Crystal & Symmetry & Case & Method & Remark & Result \\
\hline
gas-phase reaction SiBr3CH3 → SiBr2CH3 + Br & - & - & r2SCAN-D4//PBE0-D3(BJ) & not checked against measurements & ΔH$_r$(T = 298 K) 372.6 kJ mol⁻¹ \\
bare (010) surface of NiSi (space group Pnma, b < a and b < c) & - & Al atom (in C2H6Al; bonded to H and 2 C, and to 2 Ni of the surface) of reacted AlMe3 (split into C2H6Al (on Ni and Si) and CH3 (on Si)), at a coverage of 0.89/nm² & r2SCAN ΔSCF on r2SCAN+rVV10 geometries & its lab check passed, but had no case like this; the thin slab distorts; the surface is metastable, as it has a lower form; its calibration, in a metal, may not carry over; other products may be lower & BE(Al 2p3/2) relative to the Fermi edge with single-line experimental calibration 72.35 eV \\
sapphire (Al$_2$O$_3$) & - & $\mathrm{Fe_{Al}}$ center, charge -2, spin 3/2, about C3 symmetry, nucleus: Al with 6 O at 1.89 to 1.93 Å, 2.77 Å from the atom with the most spin & hybrid DFT (HSE06) & - & ²⁷Al quadrupolar coupling constant 1.39 MHz; asymmetry parameter η 0.00; N↑ − N↓ in the atom's Voronoi cell 0.002 electrons; p-orbital spin population in the atom's PAW sphere -0.001 electrons \\
hexagonal SiC & P6$_3$mc, hexagonal & Zr_Si at a single Shockley stacking fault (1SSF) of type (3,1) on (0001), 4H, Zhdanov sequence towards the Si face, q = 0 & PBEsol on rescaled r2SCAN geometries (VASP) & not checked against measurements & segregation energy E$_{seg}$ from a cubic site in the bulk to the site nearest the stacking-fault plane (negative values indicate attraction) 0.190 eV; segregation energy at the most favorable site near the fault (relative to the bulk cubic site, negative if bound) 0.001 eV \\